DFT results

Formula & Symmetry & Case & Method & Result \\
\hline
trigonal CaBi$_2$O$_6$ & P-31m, #162 & +1% biaxial strain in the (0001) plane & HSE & lowest zone-centre optic mode frequency (negative when imaginary) 80.75 cm⁻¹ \\
hexagonal Zr$_2$CAs & P6$_3$/mmc, #194 & - & SevenNet-l3i5 (machine-learned potential) & lowest zone-centre optic mode frequency (negative when imaginary) 87.48 cm⁻¹ \\
PbCl4 & I-42m & at 3 GPa & sX-LDA & lowest zone-centre optic mode frequency (negative when imaginary) 68.18 cm⁻¹ \\
tetragonal YRh$_2$NiB & P4/mmm, #123 & - & optB88-vdW & lowest zone-centre optic mode frequency (negative when imaginary) 78.79 cm⁻¹ \\
tetragonal ScPdIn$_2$ & P4/mmm, #123 & - & GGA-PBEsol & lowest zone-centre optic mode frequency (negative when imaginary) 100.7 cm⁻¹; ρ$_{ab}$ (phonon-limited, 300 K) 24.92 micro-ohm cm; phonon-limited resistivity along the c axis at 300 K 20.59 micro-ohm cm; electron-phonon coupling constant λ 0.327; electronic mean free path at T = 300 K 5.280 nm \\
rock-salt ScSe & - & +0.75% biaxial strain in the (110) plane & SevenNet-l3i5 (machine-learned potential) & lowest zone-centre optic mode frequency (negative when imaginary) 217.9 cm⁻¹ \\
monoclinic Sr$_5$CdO$_6$ & C2/m, #12 & - & r²SCAN+D3(BJ)-ATM & lowest zone-centre optic mode frequency (negative when imaginary) 83.38 cm⁻¹; one-third of the trace of the high-frequency dielectric tensor 3.814; n$_∞$ (orientational average) 1.953 \\
Pt4Cu & I4/mmm & - & HSE & lowest zone-centre optic mode frequency (negative when imaginary) 58.48 cm⁻¹ \\
cubic MnHfF$_6$ & Fm-3m, #225 & - & GGA-PBEsol & lowest zone-centre optic mode frequency (negative when imaginary) 15.50 cm⁻¹ \\
orthorhombic LaNi$_3$Cu$_2$ & Cmmm, #65 & - & MACE-MPA-0 (machine-learned potential) & lowest zone-centre optic mode frequency (negative when imaginary) 78.22 cm⁻¹ \\
AlScGe2O7 & C2 & - & SevenNet-l3i5 (machine-learned potential) & lowest zone-centre optic mode frequency (negative when imaginary) 59.22 cm⁻¹ \\
tetragonal LaAgTe & P4/nmm, #129 & - & GGA-PBEsol & lowest zone-centre optic mode frequency (negative when imaginary) 34.22 cm⁻¹ \\